Computed values

Compound & Symmetry & Case & experiment & Method & Remark & Result \\
\hline
VWN2 & Imm2, No. 44 & -1% biaxial strain in the (010) plane & - & PET-OMAD-S (machine-learned potential) & - & E_strained − E_unstrained 3.465 meV atom⁻¹; average in-plane stress (tensile positive) -6.229 GPa \\
Mo3Ti & Pm-3n, No. 223 & - & - & EAM (force field) & - & vL (polycrystal) 6.625 km/s; transverse elastic wave velocity in the polycrystal 3.597 km/s; elastic-constant Debye temperature TD 470.7 K \\
SrPbTiSnO6 & Pmm2, No. 25 & +1.5% biaxial strain in the (001) plane & - & LDA & - & atomic volume 12.7 Å^3/atom \\
InBN2 & C2/m & - & - & SevenNet-l3i5 (machine-learned potential) & doubtful: it includes the strain energy of another functional's geometry & formation enthalpy -0.04 eV per atom \\
SC16 CuBr & - & - & CuBr (zinc blende, F-43m): band gap 3.07 eV (0 K, direct) & AM05 & doubtful: the gap is so narrow that the bands may be crossed or inverted & calculated minimum direct band gap 0.110 eV \\
Ca3Fe2O6 & I4/mmm, No. 139 & - & - & PBE+U & - & largest local magnetic moment (spin contribution) 4.130 Bohr magnetons \\
Si2N2O & Cmc21, No. 36 & - & - & PBE+D3(BJ) & - & calculated minimum direct band gap 5.163 eV \\
Hg2Zn2S3Te & P3m1 & - & - & Stillinger-Weber (force field) & - & Voigt–Reuss–Hill shear modulus 25.11 GPa; VRH-averaged elastic modulus E 68.60 GPa; elastic constant C11 127.8 GPa; elastic constant C12 71.82 GPa; elastic constant C13 64.99 GPa; elastic constant C33 112.3 GPa \\